Formula & Symmetry & System & Method & Remark & Electron-wind coefficient K, the wind's effective charge times the resistivity (negative if pushed along the electron flow) (current along the jump) [μΩ cm] \\
\hline
Al5Mo & #167 & migration of a lattice Al atom into a neighboring V_Al site, jump between equivalent 12c Al sites, distance 2.83 Å, vector (-0.33, -0.67, 0) in fractional coordinates & PBEsol + a wind-force scattering model & the same calculation in r2SCAN missed its lab check; its sign is often wrong in transition metals & -55 \\
Mo & Im-3m & jump of one solute Sb atom into a neighboring Mo vacancy, 2.73 Å jump with fractional vector 0.5, 0.5, 0.5 & LAK + a wind-force scattering model & the same calculation in r2SCAN missed its lab check; its sign is often wrong in transition metals & 82 \\
metallic silver & #225 & Ti solute–vacancy exchange jump into a neighboring Ag site, d = 2.9 Å, Δ(x, y, z) = (0, 0.5, 0.5) in fractional coordinates & RPBE + a wind-force scattering model & the same calculation in r2SCAN missed its lab check; the functionals differ widely; not relaxed in its magnetic state & -631 \\
gold & #225 & W solute–vacancy exchange jump into a neighboring Au site, d = 2.92 Å, Δ(x, y, z) = (0, 0.5, 0.5) in fractional coordinates & PBEsol + a wind-force scattering model & the same calculation in r2SCAN missed its lab check; the functionals differ widely; not relaxed in its magnetic state; may depend on the cell's size & -734 \\
columbium & #229 & Cu solute–vacancy exchange jump into a neighboring Nb site, d = 2.86 Å, Δ(x, y, z) = (0.5, 0.5, 0.5) in fractional coordinates & r2SCAN + a wind-force scattering model & this method missed its lab check; its sign is often wrong in transition metals & 45 \\
Al3Ni5 & #65 & migration of a lattice Al atom into a neighboring V_Al site, 3.28 Å hop between equivalent Al 4j sites, jump vector (0, -0.44, 0) in fractional coordinates, a < b & PBEsol + a wind-force scattering model & the same calculation in r2SCAN missed its lab check; its sign is often wrong in transition metals & 102 \\
elemental ruthenium & #194 & Ta solute–vacancy exchange jump into a neighboring Ru site, d = 2.7 Å, Δ(x, y, z) = (1, 1, 0) in fractional coordinates & RPBE + a wind-force scattering model & the same calculation in r2SCAN missed its lab check; its sign is often wrong in transition metals & 104 \\
ruthenium monoaluminide & #221 & migration of a lattice Ru atom into a neighboring V_Ru site, d = 2.98 Å, Δ(x, y, z) = (1, 0, 0) in fractional coordinates & r2SCAN + a wind-force scattering model & this method missed its lab check; its sign is often wrong in transition metals & -137 \\